Relaxed structures from a DFT study of these cases:
- a 2-atom Sb cluster on bare C54-TiSi2(001)
- a single Sb adatom on bare C54-TiSi2(001)
- a 3-atom Sb cluster on bare C54-TiSi2(001)

They can include metastable forms and reference structures, such as a clean host or a free molecule. Learned potentials proposed many of the starting structures, and made any amorphous part.

A slab (SbSi64Ti32), relaxed in r2SCAN+rVV10 with the first 48 atoms held:
97
Lattice="12.5473 0 0 -1.763 12.492 0 0 0 25" pbc="T T F"
Si 4.962 0.254 2
Ti 2.242 0.781 2
Si 12.07 1.307 2
Si 9.447 1.816 2
Ti 6.727 2.342 2
Si 4.008 2.869 2
Si 1.384 3.377 2
Ti 11.212 3.904 2
Si 8.493 4.43 2
Si 5.869 4.938 2
Ti 3.15 5.465 2
Si 0.43 5.992 2
Si 10.354 6.5 2
Ti 7.634 7.027 2
Si 4.915 7.553 2
Si 2.292 8.062 2
Ti -0.428 8.588 2
Si 9.4 9.115 2
Si 6.776 9.623 2
Ti 4.057 10.15 2
Si 1.338 10.676 2
Si -1.286 11.184 2
Ti 8.542 11.711 2
Si 5.822 12.238 2
Ti 0 0 4.127
Si 9.828 0.527 4.127
Si 7.204 1.035 4.127
Ti 4.485 1.562 4.127
Si 1.765 2.088 4.127
Si 11.689 2.596 4.127
Ti 8.97 3.123 4.127
Si 6.25 3.65 4.127
Si 3.627 4.158 4.127
Ti 0.907 4.684 4.127
Si 10.735 5.211 4.127
Si 8.111 5.719 4.127
Ti 5.392 6.246 4.127
Si 2.673 6.773 4.127
Si 0.049 7.281 4.127
Ti 9.877 7.807 4.127
Si 7.158 8.334 4.127
Si 4.534 8.842 4.127
Ti 1.814 9.369 4.127
Si -0.905 9.896 4.127
Si 9.019 10.404 4.127
Ti 6.299 10.93 4.127
Si 3.58 11.457 4.127
Si 0.956 11.965 4.127
Ti 6.282 0 6.237
Ti 8.08 9.369 6.237
Si 3.539 0.576 6.275
Si 0.904 1.066 6.274
Ti 10.758 1.549 6.322
Si 8.072 2.031 6.25
Si 5.431 2.536 6.28
Ti 2.683 3.122 6.278
Si -0.035 3.695 6.327
Si 9.88 4.159 6.261
Ti 7.181 4.684 6.338
Si 4.482 5.21 6.261
Si 1.849 5.674 6.327
Ti -0.868 6.247 6.278
Si 8.93 6.833 6.28
Si 6.29 7.338 6.251
Ti 3.604 7.82 6.322
Si 0.91 8.303 6.274
Si 10.823 8.793 6.275
Si 5.349 9.95 6.283
Si 2.724 10.442 6.255
Si 9.874 11.419 6.255
Si 7.25 11.911 6.283
Ti 0.026 10.93 6.352
Si 11.274 0.042 8.373
Ti 8.597 0.702 8.388
Si 3.332 1.88 8.407
Ti 0.404 2.377 8.427
Si 10.21 3.023 8.392
Si 7.742 3.116 8.382
Ti 5.15 3.916 8.361
Ti 9.211 5.453 8.361
Si 4.151 6.346 8.392
Si 6.62 6.253 8.382
Ti 1.41 6.992 8.427
Si 11.03 7.489 8.407
Ti 5.765 8.667 8.388
Si 3.087 9.327 8.373
Si 0.58 9.429 8.396
Ti 10.406 10.104 8.384
Ti 2.193 11.756 8.384
Si -0.529 12.431 8.396
Si 5.874 1.191 8.453
Si 2.578 4.363 8.491
Si 11.783 5.006 8.492
Si 8.488 8.178 8.453
Si 7.69 10.541 8.458
Si 4.909 11.319 8.457
Sb 0.908 4.684 10.388

A slab (SbSi64Ti32), relaxed in r2SCAN+rVV10 with the first 48 atoms held:
97
Lattice="12.5473 0 0 -1.763 12.492 0 0 0 25" pbc="T T F"
Si 4.962 0.254 2
Ti 2.242 0.781 2
Si 12.07 1.307 2
Si 9.447 1.816 2
Ti 6.727 2.342 2
Si 4.008 2.869 2
Si 1.384 3.377 2
Ti 11.212 3.904 2
Si 8.493 4.43 2
Si 5.869 4.938 2
Ti 3.15 5.465 2
Si 0.43 5.992 2
Si 10.354 6.5 2
Ti 7.634 7.027 2
Si 4.915 7.553 2
Si 2.292 8.062 2
Ti -0.428 8.588 2
Si 9.4 9.115 2
Si 6.776 9.623 2
Ti 4.057 10.15 2
Si 1.338 10.676 2
Si -1.286 11.184 2
Ti 8.542 11.711 2
Si 5.822 12.238 2
Ti 0 0 4.127
Si 9.828 0.527 4.127
Si 7.204 1.035 4.127
Ti 4.485 1.562 4.127
Si 1.765 2.088 4.127
Si 11.689 2.596 4.127
Ti 8.97 3.123 4.127
Si 6.25 3.65 4.127
Si 3.627 4.158 4.127
Ti 0.907 4.684 4.127
Si 10.735 5.211 4.127
Si 8.111 5.719 4.127
Ti 5.392 6.246 4.127
Si 2.673 6.773 4.127
Si 0.049 7.281 4.127
Ti 9.877 7.807 4.127
Si 7.158 8.334 4.127
Si 4.534 8.842 4.127
Ti 1.814 9.369 4.127
Si -0.905 9.896 4.127
Si 9.019 10.404 4.127
Ti 6.299 10.93 4.127
Si 3.58 11.457 4.127
Si 0.956 11.965 4.127
Ti 6.293 0.002 6.236
Si 8.092 2.047 6.247
Ti 11.659 6.246 6.233
Si 6.287 7.33 6.247
Ti 8.078 9.361 6.23
Si 3.526 0.565 6.317
Si 0.943 1.047 6.319
Ti 10.772 1.55 6.336
Si 5.466 2.545 6.282
Ti 2.699 3.123 6.301
Si -0.026 3.689 6.297
Si 9.877 4.176 6.261
Ti 7.181 4.7 6.335
Si 4.481 5.192 6.254
Si 1.859 5.688 6.277
Si 8.929 6.827 6.286
Ti 3.592 7.818 6.345
Si 0.886 8.319 6.26
Si 10.818 8.791 6.275
Si 5.342 9.953 6.275
Si 2.732 10.453 6.257
Ti 0.022 10.924 6.329
Si 9.855 11.405 6.257
Si 7.238 11.909 6.287
Ti 8.58 0.74 8.387
Ti 0.389 2.397 8.433
Si 10.273 3.068 8.379
Si 7.773 3.172 8.359
Ti 5.171 3.935 8.361
Si 2.147 4.465 8.402
Ti 9.343 5.511 8.381
Si 4.15 6.304 8.381
Si 6.68 6.271 8.384
Ti 1.427 7.014 8.392
Si 11.245 7.434 8.438
Si 8.428 8.153 8.449
Ti 5.74 8.658 8.379
Si 3.046 9.328 8.377
Si 0.502 9.442 8.369
Ti 10.313 10.021 8.387
Si 4.925 11.287 8.436
Ti 2.194 11.74 8.432
Si -0.768 12.214 8.411
Si 9.349 12.438 8.407
Si 5.905 1.166 8.482
Si 3.549 1.982 8.468
Si -0.48 5.068 8.458
Si 7.641 10.52 8.46
Sb 2.206 0.875 10.329

A slab (SbSi64Ti32), relaxed in RPBE with the first 48 atoms held:
97
Lattice="12.5473 0 0 -1.763 12.492 0 0 0 25" pbc="T T F"
Si 4.962 0.254 2
Ti 2.242 0.781 2
Si 12.07 1.307 2
Si 9.447 1.816 2
Ti 6.727 2.342 2
Si 4.008 2.869 2
Si 1.384 3.377 2
Ti 11.212 3.904 2
Si 8.493 4.43 2
Si 5.869 4.938 2
Ti 3.15 5.465 2
Si 0.43 5.992 2
Si 10.354 6.5 2
Ti 7.634 7.027 2
Si 4.915 7.553 2
Si 2.292 8.062 2
Ti -0.428 8.588 2
Si 9.4 9.115 2
Si 6.776 9.623 2
Ti 4.057 10.15 2
Si 1.338 10.676 2
Si -1.286 11.184 2
Ti 8.542 11.711 2
Si 5.822 12.238 2
Ti 0 0 4.127
Si 9.828 0.527 4.127
Si 7.204 1.035 4.127
Ti 4.485 1.562 4.127
Si 1.765 2.088 4.127
Si 11.689 2.596 4.127
Ti 8.97 3.123 4.127
Si 6.25 3.65 4.127
Si 3.627 4.158 4.127
Ti 0.907 4.684 4.127
Si 10.735 5.211 4.127
Si 8.111 5.719 4.127
Ti 5.392 6.246 4.127
Si 2.673 6.773 4.127
Si 0.049 7.281 4.127
Ti 9.877 7.807 4.127
Si 7.158 8.334 4.127
Si 4.534 8.842 4.127
Ti 1.814 9.369 4.127
Si -0.905 9.896 4.127
Si 9.019 10.404 4.127
Ti 6.299 10.93 4.127
Si 3.58 11.457 4.127
Si 0.956 11.965 4.127
Si 3.542 0.566 6.318
Si 0.916 1.053 6.314
Ti 10.759 1.55 6.335
Si 8.06 2.045 6.292
Si 5.432 2.546 6.316
Ti 2.685 3.123 6.318
Si 9.89 4.151 6.304
Si 4.472 5.218 6.305
Ti -0.871 6.245 6.318
Si 8.929 6.824 6.316
Si 6.302 7.324 6.292
Ti 3.603 7.819 6.335
Si 0.898 8.316 6.314
Si 10.82 8.802 6.318
Ti 8.081 9.371 6.278
Si 5.348 9.94 6.32
Si 2.735 10.429 6.299
Si 9.863 11.432 6.3
Si 7.25 11.921 6.32
Ti 4.518 12.49 6.278
Si -0.03 3.685 6.367
Ti 7.181 4.684 6.36
Si 1.844 5.684 6.367
Ti 0.026 10.93 6.356
Si 11.281 0.105 8.443
Si 7.742 3.162 8.444
Ti 5.121 3.91 8.444
Ti 9.24 5.459 8.443
Si 6.619 6.207 8.444
Si 3.081 9.264 8.443
Ti 8.6 0.72 8.473
Si 5.872 1.215 8.51
Si 3.285 1.859 8.482
Ti 0.421 2.366 8.514
Si 10.237 2.981 8.472
Si 4.125 6.388 8.472
Ti 1.394 7.003 8.514
Si 11.077 7.509 8.482
Si 8.49 8.154 8.511
Ti 5.762 8.649 8.473
Si 0.551 9.477 8.461
Ti 10.387 10.116 8.474
Si 7.657 10.57 8.512
Si 4.944 11.29 8.511
Ti 2.212 11.744 8.473
Si -0.5 12.383 8.461
Si 2.543 4.38 8.559
Si 11.819 4.989 8.561
Sb 0.91 4.684 10.527

A slab (SbSi64Ti32), relaxed in PBEsol with the first 48 atoms held:
97
Lattice="12.5473 0 0 -1.763 12.492 0 0 0 25" pbc="T T F"
Si 4.962 0.254 2
Ti 2.242 0.781 2
Si 12.07 1.307 2
Si 9.447 1.816 2
Ti 6.727 2.342 2
Si 4.008 2.869 2
Si 1.384 3.377 2
Ti 11.212 3.904 2
Si 8.493 4.43 2
Si 5.869 4.938 2
Ti 3.15 5.465 2
Si 0.43 5.992 2
Si 10.354 6.5 2
Ti 7.634 7.027 2
Si 4.915 7.553 2
Si 2.292 8.062 2
Ti -0.428 8.588 2
Si 9.4 9.115 2
Si 6.776 9.623 2
Ti 4.057 10.15 2
Si 1.338 10.676 2
Si -1.286 11.184 2
Ti 8.542 11.711 2
Si 5.822 12.238 2
Ti 0 0 4.127
Si 9.828 0.527 4.127
Si 7.204 1.035 4.127
Ti 4.485 1.562 4.127
Si 1.765 2.088 4.127
Si 11.689 2.596 4.127
Ti 8.97 3.123 4.127
Si 6.25 3.65 4.127
Si 3.627 4.158 4.127
Ti 0.907 4.684 4.127
Si 10.735 5.211 4.127
Si 8.111 5.719 4.127
Ti 5.392 6.246 4.127
Si 2.673 6.773 4.127
Si 0.049 7.281 4.127
Ti 9.877 7.807 4.127
Si 7.158 8.334 4.127
Si 4.534 8.842 4.127
Ti 1.814 9.369 4.127
Si -0.905 9.896 4.127
Si 9.019 10.404 4.127
Ti 6.299 10.93 4.127
Si 3.58 11.457 4.127
Si 0.956 11.965 4.127
Ti 6.277 -0.001 6.242
Si 8.073 2.036 6.245
Si 6.288 7.333 6.245
Ti 8.084 9.37 6.242
Si 3.547 0.56 6.27
Si 0.901 1.064 6.269
Ti 10.757 1.55 6.303
Si 5.422 2.549 6.27
Ti 2.688 3.118 6.277
Si -0.016 3.681 6.319
Si 9.875 4.154 6.257
Ti 7.181 4.684 6.329
Si 4.487 5.215 6.257
Si 1.83 5.687 6.319
Ti -0.873 6.25 6.277
Si 8.94 6.82 6.27
Ti 3.605 7.819 6.303
Si 0.914 8.305 6.269
Si 10.814 8.808 6.27
Si 5.357 9.937 6.278
Si 2.721 10.432 6.252
Ti 0.026 10.93 6.329
Si 9.878 11.429 6.252
Si 7.242 11.924 6.277
Si 11.269 0.092 8.362
Ti 8.582 0.724 8.388
Si 5.862 1.237 8.422
Si 3.29 1.843 8.399
Ti 0.421 2.368 8.429
Si 10.227 2.987 8.386
Si 7.729 3.161 8.358
Ti 5.108 3.911 8.352
Si 2.534 4.405 8.44
Si 11.828 4.964 8.44
Ti 9.254 5.458 8.352
Si 6.633 6.208 8.358
Si 4.135 6.382 8.386
Ti 1.393 7.001 8.429
Si 11.073 7.525 8.399
Si 8.5 8.133 8.422
Ti 5.78 8.645 8.388
Si 3.093 9.278 8.362
Si 0.548 9.463 8.376
Ti 10.373 10.118 8.379
Si 7.65 10.588 8.422
Si 4.95 11.273 8.422
Ti 2.225 11.743 8.378
Si -0.496 12.398 8.376
Sb 0.908 4.684 10.375

A slab (Sb2Si64Ti32), relaxed in r2SCAN+rVV10 with the first 48 atoms held:
98
Lattice="12.5473 0 0 -1.763 12.492 0 0 0 25" pbc="T T F"
Si 4.962 0.254 2
Ti 2.242 0.781 2
Si 12.07 1.307 2
Si 9.447 1.816 2
Ti 6.727 2.342 2
Si 4.008 2.869 2
Si 1.384 3.377 2
Ti 11.212 3.904 2
Si 8.493 4.43 2
Si 5.869 4.938 2
Ti 3.15 5.465 2
Si 0.43 5.992 2
Si 10.354 6.5 2
Ti 7.634 7.027 2
Si 4.915 7.553 2
Si 2.292 8.062 2
Ti -0.428 8.588 2
Si 9.4 9.115 2
Si 6.776 9.623 2
Ti 4.057 10.15 2
Si 1.338 10.676 2
Si -1.286 11.184 2
Ti 8.542 11.711 2
Si 5.822 12.238 2
Ti 0 0 4.127
Si 9.828 0.527 4.127
Si 7.204 1.035 4.127
Ti 4.485 1.562 4.127
Si 1.765 2.088 4.127
Si 11.689 2.596 4.127
Ti 8.97 3.123 4.127
Si 6.25 3.65 4.127
Si 3.627 4.158 4.127
Ti 0.907 4.684 4.127
Si 10.735 5.211 4.127
Si 8.111 5.719 4.127
Ti 5.392 6.246 4.127
Si 2.673 6.773 4.127
Si 0.049 7.281 4.127
Ti 9.877 7.807 4.127
Si 7.158 8.334 4.127
Si 4.534 8.842 4.127
Ti 1.814 9.369 4.127
Si -0.905 9.896 4.127
Si 9.019 10.404 4.127
Ti 6.299 10.93 4.127
Si 3.58 11.457 4.127
Si 0.956 11.965 4.127
Si 9.869 4.226 6.249
Ti -0.881 6.252 6.236
Ti 8.097 9.36 6.231
Si 9.877 11.41 6.248
Si 3.556 0.588 6.328
Si 0.9 1.048 6.255
Ti 10.76 1.57 6.336
Si 8.041 2.111 6.276
Si 5.421 2.573 6.292
Ti 2.692 3.137 6.256
Si -0.05 3.714 6.281
Ti 7.181 4.702 6.268
Si 4.484 5.17 6.268
Si 1.851 5.681 6.274
Si 8.935 6.811 6.282
Si 6.326 7.275 6.255
Ti 3.61 7.8 6.345
Si 0.908 8.3 6.257
Si 10.83 8.793 6.279
Si 5.38 9.915 6.27
Si 2.716 10.432 6.279
Ti 0.025 10.924 6.332
Si 7.247 11.901 6.321
Ti 6.271 0 6.361
Ti 8.678 0.841 8.416
Ti 0.243 2.343 8.367
Si 10.186 3.124 8.363
Si 7.683 3.36 8.384
Ti 4.94 3.836 8.425
Si 2.072 4.378 8.399
Si -0.475 5.059 8.447
Ti 9.366 5.547 8.419
Si 6.671 6.085 8.373
Si 4.169 6.3 8.387
Ti 1.449 6.991 8.389
Si 11.268 7.448 8.448
Si 8.533 8.164 8.413
Ti 5.798 8.575 8.358
Si 3.1 9.32 8.403
Si 0.573 9.422 8.379
Ti 10.411 10.085 8.383
Ti 2.214 11.773 8.427
Si -0.557 12.407 8.373
Si 9.499 12.473 8.377
Si 6.152 1.407 8.498
Si 2.805 1.915 8.45
Si 7.611 10.535 8.473
Si 5.027 11.106 8.551
Sb 4.447 1.554 10.415
Sb 7.364 0.023 10.667

A slab (Sb2Si64Ti32), relaxed in RPBE with the first 48 atoms held:
98
Lattice="12.5473 0 0 -1.763 12.492 0 0 0 25" pbc="T T F"
Si 4.962 0.254 2
Ti 2.242 0.781 2
Si 12.07 1.307 2
Si 9.447 1.816 2
Ti 6.727 2.342 2
Si 4.008 2.869 2
Si 1.384 3.377 2
Ti 11.212 3.904 2
Si 8.493 4.43 2
Si 5.869 4.938 2
Ti 3.15 5.465 2
Si 0.43 5.992 2
Si 10.354 6.5 2
Ti 7.634 7.027 2
Si 4.915 7.553 2
Si 2.292 8.062 2
Ti -0.428 8.588 2
Si 9.4 9.115 2
Si 6.776 9.623 2
Ti 4.057 10.15 2
Si 1.338 10.676 2
Si -1.286 11.184 2
Ti 8.542 11.711 2
Si 5.822 12.238 2
Ti 0 0 4.127
Si 9.828 0.527 4.127
Si 7.204 1.035 4.127
Ti 4.485 1.562 4.127
Si 1.765 2.088 4.127
Si 11.689 2.596 4.127
Ti 8.97 3.123 4.127
Si 6.25 3.65 4.127
Si 3.627 4.158 4.127
Ti 0.907 4.684 4.127
Si 10.735 5.211 4.127
Si 8.111 5.719 4.127
Ti 5.392 6.246 4.127
Si 2.673 6.773 4.127
Si 0.049 7.281 4.127
Ti 9.877 7.807 4.127
Si 7.158 8.334 4.127
Si 4.534 8.842 4.127
Ti 1.814 9.369 4.127
Si -0.905 9.896 4.127
Si 9.019 10.404 4.127
Ti 6.299 10.93 4.127
Si 3.58 11.457 4.127
Si 0.956 11.965 4.127
Si 0.912 1.035 6.295
Si 8.032 2.118 6.324
Si 5.418 2.581 6.333
Ti 2.691 3.133 6.295
Si -0.049 3.704 6.314
Si 9.878 4.213 6.294
Ti 7.18 4.699 6.285
Si 4.471 5.184 6.31
Si 1.853 5.687 6.315
Ti -0.879 6.251 6.276
Si 8.935 6.799 6.319
Si 6.333 7.264 6.3
Si 0.899 8.311 6.302
Si 10.83 8.8 6.316
Ti 8.094 9.36 6.273
Si 5.378 9.909 6.309
Si 2.732 10.42 6.324
Ti 0.028 10.922 6.343
Si 9.867 11.42 6.289
Ti 6.272 0.001 6.407
Si 3.564 0.573 6.368
Ti 10.76 1.569 6.357
Ti 3.611 7.802 6.354
Si 7.246 11.912 6.355
Si 11.262 0.019 8.444
Ti 0.256 2.337 8.445
Si 10.175 3.079 8.434
Ti 5.822 8.57 8.441
Si 0.572 9.473 8.449
Si -0.534 12.365 8.444
Ti 8.655 0.832 8.503
Si 2.836 1.889 8.512
Si 7.646 3.403 8.473
Ti 4.912 3.845 8.509
Si 2.094 4.384 8.472
Si -0.479 5.027 8.505
Ti 9.367 5.535 8.503
Si 6.67 6.021 8.453
Si 4.147 6.35 8.454
Ti 1.427 6.993 8.473
Si 11.253 7.471 8.506
Si 8.545 8.141 8.473
Si 3.117 9.267 8.471
Ti 10.407 10.095 8.464
Si 7.615 10.566 8.533
Ti 2.228 11.766 8.518
Si 6.113 1.402 8.581
Si 5.017 11.112 8.631
Sb 4.43 1.569 10.57
Sb 7.325 0.014 10.811

A slab (Sb2Si64Ti32), relaxed in PBEsol with the first 48 atoms held:
98
Lattice="12.5473 0 0 -1.763 12.492 0 0 0 25" pbc="T T F"
Si 4.962 0.254 2
Ti 2.242 0.781 2
Si 12.07 1.307 2
Si 9.447 1.816 2
Ti 6.727 2.342 2
Si 4.008 2.869 2
Si 1.384 3.377 2
Ti 11.212 3.904 2
Si 8.493 4.43 2
Si 5.869 4.938 2
Ti 3.15 5.465 2
Si 0.43 5.992 2
Si 10.354 6.5 2
Ti 7.634 7.027 2
Si 4.915 7.553 2
Si 2.292 8.062 2
Ti -0.428 8.588 2
Si 9.4 9.115 2
Si 6.776 9.623 2
Ti 4.057 10.15 2
Si 1.338 10.676 2
Si -1.286 11.184 2
Ti 8.542 11.711 2
Si 5.822 12.238 2
Ti 0 0 4.127
Si 9.828 0.527 4.127
Si 7.204 1.035 4.127
Ti 4.485 1.562 4.127
Si 1.765 2.088 4.127
Si 11.689 2.596 4.127
Ti 8.97 3.123 4.127
Si 6.25 3.65 4.127
Si 3.627 4.158 4.127
Ti 0.907 4.684 4.127
Si 10.735 5.211 4.127
Si 8.111 5.719 4.127
Ti 5.392 6.246 4.127
Si 2.673 6.773 4.127
Si 0.049 7.281 4.127
Ti 9.877 7.807 4.127
Si 7.158 8.334 4.127
Si 4.534 8.842 4.127
Ti 1.814 9.369 4.127
Si -0.905 9.896 4.127
Si 9.019 10.404 4.127
Ti 6.299 10.93 4.127
Si 3.58 11.457 4.127
Si 0.956 11.965 4.127
Si 9.868 4.217 6.245
Ti -0.878 6.251 6.242
Ti 8.094 9.362 6.242
Si 9.879 11.416 6.244
Si 3.572 0.572 6.319
Si 0.897 1.043 6.25
Ti 10.763 1.569 6.324
Si 8.047 2.113 6.271
Si 5.408 2.58 6.287
Ti 2.69 3.138 6.255
Si -0.038 3.699 6.269
Ti 7.183 4.699 6.256
Si 4.489 5.173 6.264
Si 1.842 5.692 6.27
Si 8.945 6.797 6.272
Si 6.319 7.269 6.256
Ti 3.61 7.8 6.32
Si 0.911 8.306 6.255
Si 10.82 8.804 6.271
Si 5.391 9.903 6.266
Si 2.713 10.425 6.276
Ti 0.023 10.924 6.315
Si 7.236 11.917 6.309
Ti 4.505 12.49 6.344
Si 10.193 3.08 8.345
Si 11.246 0.017 8.36
Ti 8.645 0.837 8.404
Si 2.846 1.869 8.408
Ti 0.281 2.342 8.357
Si 7.657 3.38 8.386
Ti 4.925 3.842 8.425
Si 2.113 4.403 8.39
Si -0.465 5.001 8.41
Ti 9.376 5.524 8.408
Si 6.67 6.041 8.369
Si 4.138 6.333 8.368
Ti 1.414 6.998 8.385
Si 11.229 7.494 8.413
Si 8.558 8.115 8.383
Ti 5.821 8.571 8.359
Si 3.12 9.271 8.385
Si 0.569 9.466 8.364
Ti 10.395 10.102 8.375
Ti 2.238 11.763 8.428
Si -0.543 12.373 8.365
Si 6.126 1.404 8.457
Si 7.587 10.585 8.455
Si 4.992 11.103 8.516
Sb 4.459 1.552 10.406
Sb 7.295 0.011 10.641

A slab (Sb3Si64Ti32), relaxed in r2SCAN+rVV10 with the first 48 atoms held:
99
Lattice="12.5473 0 0 -1.763 12.492 0 0 0 25" pbc="T T F"
Si 4.962 0.254 2
Ti 2.242 0.781 2
Si 12.07 1.307 2
Si 9.447 1.816 2
Ti 6.727 2.342 2
Si 4.008 2.869 2
Si 1.384 3.377 2
Ti 11.212 3.904 2
Si 8.493 4.43 2
Si 5.869 4.938 2
Ti 3.15 5.465 2
Si 0.43 5.992 2
Si 10.354 6.5 2
Ti 7.634 7.027 2
Si 4.915 7.553 2
Si 2.292 8.062 2
Ti -0.428 8.588 2
Si 9.4 9.115 2
Si 6.776 9.623 2
Ti 4.057 10.15 2
Si 1.338 10.676 2
Si -1.286 11.184 2
Ti 8.542 11.711 2
Si 5.822 12.238 2
Ti 0 0 4.127
Si 9.828 0.527 4.127
Si 7.204 1.035 4.127
Ti 4.485 1.562 4.127
Si 1.765 2.088 4.127
Si 11.689 2.596 4.127
Ti 8.97 3.123 4.127
Si 6.25 3.65 4.127
Si 3.627 4.158 4.127
Ti 0.907 4.684 4.127
Si 10.735 5.211 4.127
Si 8.111 5.719 4.127
Ti 5.392 6.246 4.127
Si 2.673 6.773 4.127
Si 0.049 7.281 4.127
Ti 9.877 7.807 4.127
Si 7.158 8.334 4.127
Si 4.534 8.842 4.127
Ti 1.814 9.369 4.127
Si -0.905 9.896 4.127
Si 9.019 10.404 4.127
Ti 6.299 10.93 4.127
Si 3.58 11.457 4.127
Si 0.956 11.965 4.127
Si 0.889 1.082 6.247
Ti 2.685 3.121 6.231
Si 0.909 8.302 6.245
Si 2.716 10.436 6.239
Ti 6.252 0.011 6.288
Si 3.503 0.584 6.278
Ti 10.752 1.564 6.288
Si 8.025 2.067 6.287
Si 5.459 2.582 6.298
Si -0.033 3.692 6.274
Si 9.908 4.179 6.285
Ti 7.173 4.678 6.338
Si 4.465 5.164 6.263
Si 1.862 5.665 6.27
Ti -0.877 6.246 6.26
Si 8.937 6.799 6.336
Si 6.33 7.263 6.255
Ti 3.624 7.797 6.324
Si 10.811 8.788 6.335
Ti 8.101 9.37 6.274
Si 5.36 9.937 6.258
Ti 0.026 10.931 6.322
Si 9.877 11.451 6.274
Si 7.229 11.95 6.274
Ti 5.686 8.563 8.339
Si -0.553 12.437 8.348
Si 11.264 0.134 8.389
Ti 8.598 0.787 8.419
Si 5.369 1.188 8.424
Ti 0.419 2.393 8.41
Si 10.351 2.985 8.386
Si 7.968 3.405 8.417
Si 2.34 4.368 8.422
Si -0.278 4.98 8.39
Si 4.191 6.309 8.379
Ti 1.538 7.005 8.37
Si 8.242 8.07 8.441
Si 3.052 9.327 8.362
Si 0.565 9.398 8.373
Ti 10.37 10.141 8.418
Si 7.555 10.684 8.388
Si 4.99 11.155 8.387
Ti 2.057 11.693 8.357
Si 3.043 1.971 8.494
Ti 5.036 3.87 8.452
Ti 9.467 5.5 8.491
Si 6.676 6.079 8.495
Si -1.043 7.463 8.483
Sb 6.807 2.083 10.377
Sb 9.87 7.906 10.401
Sb 7.616 5.016 10.695

A slab (Sb3Si64Ti32), relaxed in r2SCAN+rVV10 with the first 48 atoms held:
99
Lattice="12.5473 0 0 -1.763 12.492 0 0 0 25" pbc="T T F"
Si 4.962 0.254 2
Ti 2.242 0.781 2
Si 12.07 1.307 2
Si 9.447 1.816 2
Ti 6.727 2.342 2
Si 4.008 2.869 2
Si 1.384 3.377 2
Ti 11.212 3.904 2
Si 8.493 4.43 2
Si 5.869 4.938 2
Ti 3.15 5.465 2
Si 0.43 5.992 2
Si 10.354 6.5 2
Ti 7.634 7.027 2
Si 4.915 7.553 2
Si 2.292 8.062 2
Ti -0.428 8.588 2
Si 9.4 9.115 2
Si 6.776 9.623 2
Ti 4.057 10.15 2
Si 1.338 10.676 2
Si -1.286 11.184 2
Ti 8.542 11.711 2
Si 5.822 12.238 2
Ti 0 0 4.127
Si 9.828 0.527 4.127
Si 7.204 1.035 4.127
Ti 4.485 1.562 4.127
Si 1.765 2.088 4.127
Si 11.689 2.596 4.127
Ti 8.97 3.123 4.127
Si 6.25 3.65 4.127
Si 3.627 4.158 4.127
Ti 0.907 4.684 4.127
Si 10.735 5.211 4.127
Si 8.111 5.719 4.127
Ti 5.392 6.246 4.127
Si 2.673 6.773 4.127
Si 0.049 7.281 4.127
Ti 9.877 7.807 4.127
Si 7.158 8.334 4.127
Si 4.534 8.842 4.127
Ti 1.814 9.369 4.127
Si -0.905 9.896 4.127
Si 9.019 10.404 4.127
Ti 6.299 10.93 4.127
Si 3.58 11.457 4.127
Si 0.956 11.965 4.127
Ti 2.688 3.1 6.24
Si 10.829 8.828 6.245
Si 9.854 11.468 6.245
Ti 4.51 12.489 6.234
Si 3.545 0.558 6.272
Si 0.892 1.08 6.255
Ti 10.745 1.561 6.284
Si 8.043 2.06 6.262
Si 5.432 2.538 6.263
Si -0.032 3.673 6.271
Si 9.895 4.162 6.27
Ti 7.18 4.671 6.311
Si 4.465 5.185 6.262
Si 1.83 5.662 6.312
Ti -0.861 6.249 6.337
Si 8.925 6.826 6.325
Si 6.326 7.301 6.308
Ti 3.622 7.803 6.324
Si 0.946 8.297 6.273
Ti 8.075 9.382 6.267
Si 5.355 9.937 6.294
Si 2.729 10.418 6.259
Ti 0.022 10.945 6.33
Si 7.241 11.947 6.28
Ti 10.519 10.209 8.314
Si 11.29 0.14 8.365
Ti 8.551 0.749 8.421
Si 5.816 1.196 8.425
Si 3.193 1.827 8.391
Ti 0.411 2.407 8.41
Si 10.201 2.944 8.383
Si 7.685 3.213 8.361
Ti 5.013 3.81 8.37
Si 2.509 4.342 8.405
Si 11.801 4.811 8.42
Si 6.484 5.97 8.404
Si 4.065 6.286 8.416
Ti 1.401 6.947 8.428
Si 8.847 8.307 8.427
Ti 5.795 8.656 8.416
Si 3.099 9.286 8.37
Si 0.58 9.414 8.39
Si 7.629 10.714 8.385
Ti 2.171 11.724 8.387
Si -0.507 12.487 8.377
Ti 9.302 5.456 8.453
Si 11.282 7.65 8.53
Si 4.883 11.306 8.462
Sb 0.92 4.576 10.431
Sb 7.612 7.168 10.352
Sb 10.891 6.233 10.704
